DFT results

| Crystal | Symmetry | Theory | Electronic contribution to the dielectric constant from r2SCAN |
|---|---|---|---|
| YOBr | R-3m, no. 166 | DFT-r2SCAN | 3.58 |
| orthorhombic SiS2 | - | DFT-r2SCAN | 3.57 |
| KVO3 | Pbcm, no. 57 | DFT-r2SCAN | 3.15 |
| CuKrAt | P4/nmm, no. 129 | DFT-r2SCAN | 3.80 |
| YBi2O4Cl | P4/mmm, no. 123 | DFT-r2SCAN | 5.14 |
| Li2ZnAl2O5 | C2/m | DFT-r2SCAN | 3.22 |
| BaZrTeO6 | P312, no. 149 | DFT-r2SCAN | 3.38 |
| CuHgIO6 | C2/m, no. 12 | DFT-r2SCAN | 4.59 |
| Cs4Li3F7 | C2, no. 5 | DFT-r2SCAN | 2.14 |
| ordered Sr0.25Ca0.75O | R-3m, no. 166 | DFT-r2SCAN | 3.54 |
| Cs2CdBr6 | P2/m, no. 10 | DFT-r2SCAN | 3.86 |
| ordered NaI0.2Cl0.8 | I4/m, no. 87 | DFT-r2SCAN | 2.57 |